Computed values

Within r2SCAN with spin–orbit coupling, Fr₄BrCl₃ (space group Cmmm) is found to have a valence spin splitting of 0.00 meV, a valence spin splitting coefficient α of 0.00 eV Å, a conduction spin splitting of 0.00 meV and a conduction spin splitting coefficient α of 0.00 eV Å. Within r2SCAN with spin–orbit coupling, C10H10N2O3 (space group P21) is found to have a valence spin splitting of 0.00 meV and a conduction spin splitting of 0.00 meV. Within r2SCAN with spin–orbit coupling, LiAgP₂ (space group Cc) is found to have a valence spin splitting of 0.00 meV and a conduction spin splitting of 0.00 meV. Within r2SCAN with spin–orbit coupling, C4H7NO4 (space group P21) is found to have a valence spin splitting of 0.00 meV and a conduction spin splitting of 0.00 meV.